{"compound": "delafossite CuGaO2", "space_group": "R-3m", "system": "Ga on Cu's site, in the growth that favours it most", "method": "r2SCAN with HSE06 band edges", "remark": "further charges may be stable", "defect formation enthalpy with the Fermi energy at midgap [eV]": 3.05}
{"compound": "tetragonal MgGa2SiN4", "space_group": "I-42m", "system": "Li_{Mg}, in the growth limit that most favours this defect", "method": "r2SCAN with HSE06 band edges", "remark": "further charges may be stable", "defect formation enthalpy with the Fermi energy at midgap [eV]": 0.96}